Simulation summary

| Crystal | Functional | Remark | Eb at the lowest-energy site, relative to the free atom (positive = bound) [eV] | Most favourable site energy, adatom on the perfect sheet taken as zero [eV] |
|---|---|---|---|---|
| one Ca atom on suspended single-layer 1H-MoS2 with a pair of neighbouring V_S in the upper face | HSE06+rVV10 on r2SCAN+rVV10 geometries | the same calculation in r2SCAN+rVV10 missed its lab check; a site away from the opening is lower | 4.12 | -2.58 |